compound & case & theory & remark & ε(+4/-1) − E$_{VBM}$, a-Hf$_{0.5}$Zr$_{0.5}$O$_2$ [eV] \\
\hline
missing O atom with N added, near the boundary of amorphous Hf$_{0.5}$Zr$_{0.5}$O$_2$ on amorphous SiO$_2$ & 1.2 Å into the amorphous Hf0.5Zr0.5O2 from interface 1 & r2SCAN & one site in one model; the defect moves or rebonds away from this site; includes a wider rearrangement of the stack; an unsure charge correction; the same calculation in HSE06 missed its lab check & 1.57 \\